Calculated properties

Calculations on F incorporated on the S sublattice in 2H-MoS2 (2H polytype, at the measured lattice, charge -1, atom: Mo with 1 F at 2.16 Å and 5 S at 2.39 to 2.41 Å, 2.2 Å from the defect) with r2SCAN ΔSCF (remark: such values missed their lab check, which had only other elements) yield a binding-energy shift of the Mo 3d photoemission peak from its position in the defect-free material of -0.33 eV, an initial-state contribution to the Mo 3d core-level shift relative to the perfect crystal of -0.22 eV and a core-hole screening component of the molybdenum 3d XPS chemical shift vs. the defect-free crystal of -0.11 eV.